Computed values

With HSE06, we obtain for K on Zn's site in MgZnSe2 [P-4m2] (an ordered alloy, with the pure elements as reservoirs) (remark: a lower state may be missing; not checked against measurements) a formation energy (E_F = E_g/2) of 1.27 eV, a stable charge state q at midgap E_F of -1 e, a formation energy (charge +1, Fermi level at VBM) of 1.80 eV, a formation energy (charge 0, Fermi level at VBM) of 2.25 eV and a formation energy (charge -1, Fermi level at VBM) of 2.74 eV. Calculations on B_{Ga} in ordered Ga₀.₅Al₀.₅Sb [P4̄m2] (an ordered alloy, with the pure elements as reservoirs) with r²SCAN+rVV10 with HSE06 band edges (remark: not checked against measurements) yield a formation energy (E_F = E_g/2) of 1.89 eV and a stable charge state q at midgap E_F of 0.00 e. With r²SCAN with HSE06 band edges, we obtain for B_{Ga} in luzonite Ga₀.₇₅Al₀.₂₅As (an ordered alloy, with the pure elements as reservoirs) (remark: not checked against measurements) a formation energy (E_F = E_g/2) of 1.75 eV and a stable charge state q at midgap E_F of 0.00 e. Calculations on Nb_{Sn} in α-tin monoxide [P4/nmm] (with the pure elements as reservoirs) with HSE06 (remark: an unsure finite-size correction; a hybrid suits this metal reservoir poorly; not checked against measurements) yield a formation energy (E_F = E_g/2) of -0.26 eV. Calculations on Pd_{Zn} in zinc-blende ZnSe [F4̄3m] (with the pure elements as reservoirs) with r²SCAN with HSE06 band edges (remark: not checked against measurements) yield a formation energy (E_F = E_g/2) of 2.48 eV and a stable charge state q at midgap E_F of 0.00 e. Calculations on Ta_{Si} in hafnon (hafnium silicate) (with the pure elements as reservoirs) with HSE06 (remark: a hybrid suits this metal reservoir poorly; not checked against measurements) yield a formation energy (E_F = E_g/2) of 2.13 eV, a stable charge state q at midgap E_F of 1 e, a formation energy (charge +1, Fermi level at VBM) of -1.49 eV, a formation energy (charge 0, Fermi level at VBM) of 3.77 eV, a formation energy (charge -3, Fermi level at VBM) of 22.78 eV and a formation energy (charge -4, Fermi level at VBM) of 29.15 eV. Calculations on Rh_{Cd} in wurtzite cadmium selenide [P6₃mc] (with the pure elements as reservoirs) with rev-vdW-DF2 with HSE06 band edges (remark: not checked against measurements) yield a formation energy (E_F = E_g/2) of 2.52 eV and a stable charge state q at midgap E_F of 0.00 e. With r²SCAN with HSE06 band edges, we obtain for Hf_{Zn} in ordered Mg₀.₂₅Zn₀.₇₅Se [P4̄3m] (an ordered alloy, with the pure elements as reservoirs) (remark: not checked against measurements) a formation energy (E_F = E_g/2) of -0.13 eV and a stable charge state q at midgap E_F of 2 e. Calculations on interstitial Pt in α-As2Te3 [C2/m] (with the pure elements as reservoirs) with rev-vdW-DF2 with HSE06 band edges (remark: a lower state may be missing; not checked against measurements) yield a formation energy (E_F = E_g/2) of 0.27 eV and a stable charge state q at midgap E_F of 0.00 e. Calculations on In_{La} in rhombohedral LAO [R3̄c] (with the pure elements as reservoirs) with r²SCAN with HSE06 band edges (remark: not checked against measurements) yield a formation energy (E_F = E_g/2) of 6.71 eV and a stable charge state q at midgap E_F of 0.00 e. Calculations on Sc on Al's site in Ga7AlAs8 [F-43m] (an ordered alloy, with the pure elements as reservoirs) with HSE06 (remark: a hybrid suits this metal reservoir poorly; not checked against measurements) yield a formation energy (E_F = E_g/2) of -0.26 eV, a stable charge state q at midgap E_F of 0.00 e and a formation energy (charge 0, Fermi level at VBM) of -0.26 eV. With rev-vdW-DF2 with HSE06 band edges, we obtain for Nᵢ in alpha-bismuth telluride (with the pure elements as reservoirs) (remark: a lower state may be missing; not checked against measurements) a formation energy (E_F = E_g/2) of 2.46 eV and a stable charge state q at midgap E_F of -1 e. With r²SCAN with HSE06 band edges, we obtain for C_{O} in ceria (cerium dioxide) (with the pure elements as reservoirs) (remark: an unsure finite-size correction; not checked against measurements) a formation energy (E_F = E_g/2) of 2.59 eV and a stable charge state q at midgap E_F of 6 e. With HSE06, we obtain for O_{Te} in BiSbTe₃ [P2/m] (an ordered alloy, on the 2n site with 1 Sb + 2 Bi neighbours at a mean 3.04 Å, with the pure elements as reservoirs) (remark: an unsure finite-size correction; a lower state may be missing; not checked against measurements) a formation energy (E_F = E_g/2) of -0.54 eV, a stable charge state q at midgap E_F of 0.00 e and a formation energy (charge 0, Fermi level at VBM) of -0.54 eV. With r²SCAN+rVV10 with HSE06 band edges, we obtain for Br_{P} in ordered InAs₀.₂₅P₀.₇₅ [P4̄3m] (an ordered alloy, with the pure elements as reservoirs) (remark: not checked against measurements) a formation energy (E_F = E_g/2) of -0.04 eV and a stable charge state q at midgap E_F of 2 e. With r²SCAN+rVV10 with HSE06 band edges, we obtain for Feᵢ in cristobalite-like germanium diselenide [I4̄2d] (with the pure elements as reservoirs) (remark: a lower state may be missing; not checked against measurements) a formation energy (E_F = E_g/2) of 0.68 eV and a stable charge state q at midgap E_F of 1 e. Calculations on Ba on Zn's site in MgZnO2 [Pmc21] (an ordered alloy, with the pure elements as reservoirs) with rev-vdW-DF2 with HSE06 band edges (remark: not converged with the cell's size; not checked against measurements) yield a formation energy (E_F = E_g/2) of -0.49 eV and a stable charge state q at midgap E_F of 0.00 e. With r²SCAN+rVV10 with HSE06 band edges, we obtain for Siᵢ in cubic cadmium telluride (with the pure elements as reservoirs) (remark: a lower state may be missing; not checked against measurements) a formation energy (E_F = E_g/2) of 2.79 eV and a stable charge state q at midgap E_F of 2 e. Calculations on P_{S} in stibnite antimony sulfide (on the 4c site with 3 Sb neighbours at a mean 2.72 Å, with the pure elements as reservoirs) with rev-vdW-DF2 with HSE06 band edges (remark: not checked against measurements) yield a formation energy (E_F = E_g/2) of 1.17 eV and a stable charge state q at midgap E_F of -1 e. With r²SCAN with HSE06 band edges, we obtain for Sb_{S} in ordered ZnSe₀.₂₅S₀.₇₅ [P4̄3m] (an ordered alloy, with the pure elements as reservoirs) (remark: not checked against measurements) a formation energy (E_F = E_g/2) of 3.23 eV and a stable charge state q at midgap E_F of -1 e. Calculations on Co on Zn's site in zinc-blende ZnS [F-43m] (with the pure elements as reservoirs) with HSE06 (remark: a hybrid suits this metal reservoir poorly; not checked against measurements) yield a formation energy (E_F = E_g/2) of 0.08 eV, a stable charge state q at midgap E_F of 0.00 e, a formation energy (charge 0, Fermi level at VBM) of 0.08 eV and a formation energy (charge -1, Fermi level at VBM) of 3.11 eV. Calculations on interstitial Co in CaF2 [Fm-3m] (with the pure elements as reservoirs) with rev-vdW-DF2 with HSE06 band edges (remark: a lower state may be missing; not checked against measurements) yield a formation energy (E_F = E_g/2) of 3.96 eV and a stable charge state q at midgap E_F of 1 e. With rev-vdW-DF2 with HSE06 band edges, we obtain for Bᵢ in ordered Mg₀.₁₂₅Zn₀.₈₇₅Se [F4̄3m] (an ordered alloy, with the pure elements as reservoirs) (remark: a lower state may be missing; not checked against measurements) a formation energy (E_F = E_g/2) of 3.65 eV and a stable charge state q at midgap E_F of 1 e. With r²SCAN with HSE06 band edges, we obtain for interstitial Ti in InAl3As4 [P-43m] (an ordered alloy, with the pure elements as reservoirs) (remark: a lower state may be missing; not checked against measurements) a formation energy (E_F = E_g/2) of 1.38 eV and a stable charge state q at midgap E_F of 1 e.